Calculated properties

crystal; symmetry; case; functional; result
Ca2H2S3; P-3m1, no. 164; -; DFT (r2SCAN); energy of formation -1.43 eV per atom
BiBaO2Br; P4/nmm, no. 129; -; hybrid DFT (HSE06); computed band gap 2.58 eV
ZnPtF6; R-3; -; PBE0; net moment 0.00 μB per atom
Rb2Si3B2O10; I212121; -; hybrid DFT (HSE06); computed band gap 6.73 eV
zeolitic BPO4 (framework code ATS, P = 8 bar, T = 380 K); -; unary Cl2 adsorption; VASP (PBE-D3); "heat of adsorption 38.8 kJ/mol; barrier through the crystal 0.976 RT; log10 of the Henry constant in mmol/(g bar) 1.51"
Ti2CN; R-3m, no. 166; -; DFT (r2SCAN); "density 5.16 g/cm³; energy above competing phases 1 meV/atom; cohesive energy 6.94 eV/atom; states at Fermi level 0.33 per eV per atom"
RbLi3SiO4; R-3; -; a learned potential, on a structure that the potential relaxed and DFT didn't; "volume by a learned potential, on a structure that it relaxed and DFT didn't 12.34 Å³ per atom; formation energy by a learned potential, on a structure that it relaxed and DFT didn't -2.496 eV per atom; energy above rivals by a learned potential, on a structure that it relaxed and DFT didn't 101 meV per atom"
CuDyAs2; P4/nmm, no. 129; -; DFT (r2SCAN); "density 8.42 g/cm³; energy above competing phases -30 meV/atom; states at Fermi level 0.19 per eV per atom"